Calculated properties

When NaPd2Ge2 [#139] is calculated with DFT-r2SCAN, the colour CIELAB (L*) is 78, the colour CIELAB (a*) is 5, the colour CIELAB (b*) is 1 and the colour CIELAB (C*) is 5.
When VS2 [R-3m] is calculated with r2SCAN+rVV10, the colour CIELAB (L*) is 71, the colour CIELAB (a*) is -1, the colour CIELAB (b*) is 15 and the colour CIELAB (C*) is 15.